When RhTaO4 (rhodium tantalum oxide) in P2/c, No. 13 is calculated with DSH, the calculated width of the largest electronic gap close to EF is 3.038 eV and the calculated E_LUMO − E_HOMO is 3.038 eV. When N_{O} in LaZrSbO6 in P312, No. 149 (with 16.7% nitrogen) is calculated with DFT-HSE06, the calculated width of the largest electronic gap close to EF is 2.617 eV, the calculated E_LUMO − E_HOMO is 2.617 eV, the total magnetic moment per cell is 1 μB and the largest local magnetic moment (spin contribution) is 0.726 μB. We ran r2SCAN+D4 on MgZn5S5Se in Pm, No. 6 and found that its calculated width of the largest electronic gap close to EF is 2.498 eV and its calculated E_LUMO − E_HOMO is 2.498 eV. When MgTl2SnS4 (magnesium thallium tin sulfide) in I-42m, No. 121 is calculated with TASK, the calculated width of the largest electronic gap close to EF is 1.974 eV and the calculated E_LUMO − E_HOMO is 1.974 eV.